Compound & Space group & System & Functional & Remark & Result \\
\hline
Sr2GdO4 & Pbam & (010) surface, 10.0 Å film & DFT-PBEsol & - & DOS near EF (about ±0.2 eV) 0.583 states/eV per atom; spin polarization around the Fermi energy 99.78 %; largest atomic spin magnetic moment 6.608 Bohr magnetons \\
Ir4Ni & I4/m & (100) surface, 11.9 Å film & DFT-HSE06 & doubtful: it includes the strain energy of another functional's geometry & γ_surf 3.43 J/m^2 \\
rhombohedral cesium hexafluoroaurate(V) & R3̄m, No. 166 & (112̄0) facet, 8.1 Å thick film & HSE12 & - & calculated bandgap 5.34 eV \\
monoclinic HgCsBrI₂ (010) & P2₁/m, No. 11 & 10.1 Å thick film & DFT-r2SCAN & - & γ_surf 0.08 J/m^2 \\